perovskite CaTiO3 with 1 Bi for Ca and 1 Li for Ca in 8 formula units, lowest arrangement found, stress-free, space group Pm, pseudocubic axes a ≤ b ≤ c, single domain at 0 K and fixed strain by DFT-PBEsol (remark: the same calculation in r2SCAN+rVV10 missed its lab check; the perovskite cell's tilts and polarity may come from its cation order; the cell is polar, so this may be a frozen ferroelectric's response; r2SCAN+rVV10 overestimates undoped CaTiO3's permittivity) → mean static permittivity 132, static permittivity along a 191, static permittivity along b 149, static permittivity along c 54.8
(001) superlattice composed of the perovskites BaTiO$_3$ and BaSnO$_3$, 2 and 2 cation planes in turn, stress-free, space group Amm2, pseudocubic axes a ≤ b, single domain at 0 K and fixed strain by DFT (LDA) (remark: the same calculation in r2SCAN+rVV10 missed its lab check; its symmetry isn't settled) → mean static permittivity 27.9, static permittivity normal to the layers 30.5, static permittivity along a 26.5, static permittivity along b 26.5, static permittivity along c 30.5